MgLi5 (P-62m) | SevenNet-0 (machine-learned potential) (remark: without LO-TO splitting) | highest-frequency Γ mode without LO–TO splitting 223 cm⁻¹
SrFe2O6 (P-31m) | HSE06 (remark: not the ground state) | atomic volume 12 Å³ per atom
Pb<sub>2</sub>GeSSe<sub>2</sub> (I4mm) | r²SCAN | conduction-band effective mass 0.25 m_e
Sc2ZrS4 (Cmmm) | HSE06 | atomic volume 20 Å³ per atom
Ta2RhCo (P4/mmm) | PET-OMat-S (machine-learned potential) | minimum optical phonon frequency ω<sub>min</sub> at the Γ point (imaginary modes negative) 93.26 cm⁻¹
MgIn2SeS3 (P1), +3.6% uniaxial strain along [100] | r2SCAN0+SOC | computed E<sub>g</sub> 3.6 eV
NbV<sub>2</sub> (Fd-3m) | GGA-PBEsol | minimum optical phonon frequency ω<sub>min</sub> at the Γ point (imaginary modes negative) 183.8 cm⁻¹
Ca4P2ClI (R-3m) | HSE06 | atomic volume 28 Å³ per atom
anduoite (ruthenium diarsenide), +3% [001] uniaxial strain, lateral dimensions fixed | PET-OMat-S+D3(BJ) (machine-learned potential) | strain energy 10.69 meV/atom | longitudinal stress in uniaxial tension (+) or compression (−) 6.563 GPa
dimagnesium silicate (P-3m1), +2% (0001) biaxial strain | r²SCAN | unit cell dimension a 6.058 Å | unit cell dimension c 4.743 Å | calculated density 3.099 g/cm³ | avg. NN distance r<sub>NN</sub> 1.777 Å | shortest O nearest-neighbour distance 1.616 Å | maximum first-shell bond length around oxygen 1.658 Å; vs experiment: unstrained Mg2SiO4 (phase not stated): density = 3.21 g/cm³ (orthorhombic)
Cs<sub>2</sub>NaLiTe<sub>2</sub> (P-4m2) | GGA-PBEsol | unit cell dimension a 5.148 Å | unit cell dimension c 8.327 Å | calculated density 4.145 g/cm³ | avg. NN distance r<sub>NN</sub> 3.294 Å
SrZrSi<sub>2</sub>O<sub>7</sub> (Cmcm) | r²SCAN | calculated density 4.008 g/cm³ | avg. NN distance r<sub>NN</sub> 1.733 Å | unit cell dimension a 5.503 Å | unit cell dimension b 14.47 Å | unit cell dimension c 7.221 Å | average distance from the Zr site to the atoms in its nearest-neighbour shell 1.834 Å
MgCd<sub>2</sub>S<sub>3</sub> (P-3m1), -1% (0001) biaxial strain | r²SCAN | minimum optical phonon frequency ω<sub>min</sub> at the Γ point (imaginary modes negative) 79.10 cm⁻¹ | average lattice thermal conductivity at 300 K 2.533 W m⁻¹ K⁻¹ | phonon thermal conductivity κ<sub>ph</sub> in the plane normal to c at 300 K 2.626 W m⁻¹ K⁻¹ | lattice thermal conductivity κ<sub>L</sub> along c at 300 K 2.347 W m⁻¹ K⁻¹ | Tr(κ<sub>L</sub>)/3 at 300 K with zero isotopic mass variance 2.546 W m⁻¹ K⁻¹
MgSi<sub>5</sub> (P-6m2) | r²SCAN | atomic volume 15 Å³ per atom
Au<sub>2</sub>AgIn<sub>2</sub>Sn (P-4m2), (001) in-plane biaxial strain of -2.25%, no out-of-plane cell relaxation | r²SCAN (remark: doubtful) | strain energy 12.20 meV/atom
CdZn<sub>2</sub>SeTe<sub>2</sub> (P2) | r²SCAN | E<sub>form</sub> -0.5 eV per atom
Na₂HgSnSSe₃ (#8) | r²SCAN | average distance d<sub>avg</sub> from Na to the 4 nearest atoms 2.813 Å
Sr<sub>5</sub>MgN<sub>2</sub>Sb<sub>2</sub> (I4/mmm) | GGA-PBEsol | computed E<sub>g</sub> 0.0 eV
HfPdAgSn (F-43m) | MS-PBEl | average DOS within approximately ±0.2 eV of the Fermi level 0.347 states/eV per atom | mean Fermi velocity ⟨v<sub>F</sub>⟩ 7.015 10⁵ m/s
Zn<sub>2</sub>SeTe (P3m1) | GGA-PBEsol (remark: without LO-TO splitting) | highest-frequency Γ mode without LO–TO splitting 230 cm⁻¹
Ni<sub>3</sub>Al<sub>2</sub>Sn (P-3m1) | MACE-MPA-0 (machine-learned potential) | minimum optical phonon frequency ω<sub>min</sub> at the Γ point (imaginary modes negative) 104.3 cm⁻¹
NbRu3 (I4/mmm) | MS0 (remark: doubtful: it includes the strain energy of another functional's geometry) | structural energy difference relative to the P63/mmc form 45.37 meV/atom
ZrPt<sub>2</sub>SSe<sub>5</sub> (P3m1) | r2SCAN+D3(BJ) | average DOS within approximately ±0.2 eV of the Fermi level 0.100 states/eV per atom
Be<sub>3</sub>CdTe<sub>4</sub> (P-43m), constrained to the Be<sub>3</sub>ZnTe<sub>4</sub> lattice | SCAN0 | computed E<sub>g</sub> 3.3 eV